{"formula": "gaseous Hdmae", "case": "name: 2-dimethylaminoethanol", "xc": "G0W0@ωB97X-D3(BJ)//ωB97X-D3(BJ)", "binding energy of occupied level 1, counted from the highest, with levels of like energy grouped [eV]": 9.1, "binding energy of occupied level 2, counted from the highest, with levels of like energy grouped [eV]": 10.5, "binding energy of occupied level 3, counted from the highest, with levels of like energy grouped [eV]": 12.0, "binding energy of occupied level 4, counted from the highest, with levels of like energy grouped [eV]": 12.9, "binding energy of occupied level 5, counted from the highest, with levels of like energy grouped [eV]": 13.2, "binding energy of occupied level 6, counted from the highest, with levels of like energy grouped [eV]": 13.5}
{"formula": "orthorhombic (Pca2_1) Hf₀.₅Zr₀.₅O₂(001) ferroelectric capacitor with Ti-terminated TiN(111) electrodes at zero bias", "case": "8 cation planes thick, ordered alloy, rock-salt TiN strained to fit the film, abrupt single-domain model, polarization counted from cubic fluorite, with 1/2 O removed and 1/2 N added for each outermost cation at its top interface, polarized away from the top interface", "xc": "r2SCAN+rVV10", "remark": "not checked against measurements; the film became distorted at an interface", "through-thickness electric field in the film (positive along P, negative against it) [MV/cm]": -4.1}
{"formula": "sulfur-doped AlP (F-43m) with a dopant concentration of 7.6×10²⁰ atoms/cm³ (3.12% of the phosphorus replaced)", "case": "periodic dopants in charge state q = 0, undoped lattice parameters from r2SCAN, w/o SOC", "xc": "TASK on r2SCAN geometries", "remark": "not checked against measurements", "EF relative to the CB edge (undoped host, rigid bands, equal number of added electrons) [eV]": 0.370, "g(EF) of the undoped host in the rigid-band model at equal electron concentration [per eV per cm³]": 3.5e+21}
{"formula": "interstitial H near the orthorhombic Hf₀.₅Zr₀.₅O₂(100)/amorphous Al₂O₃ interface", "case": "0.2 Å deep on the o-Hf₀.₅Zr₀.₅O₂ side of interface 2, +1 charge state bonded to 1 O, -1 charge state bonded to 1 Al", "xc": "HSE06", "remark": "one site in one model; a metastable level; the H stays a proton, with its electrons on the stack's own atoms; this method missed its lab check", "defect charge transition energy (+1/0) above the valence band edge of orthorhombic Hf₀.₅Zr₀.₅O₂ [eV]": 5.05, "(+1/0) transition level below the conduction band minimum of orthorhombic Hf₀.₅Zr₀.₅O₂ [eV]": 0.52, "ε(+1/0) − E_VBM, a-Al₂O₃ [eV]": 4.57, "thermodynamic transition level (+1/0), energy below the conduction band minimum of amorphous Al₂O₃ [eV]": 0.87}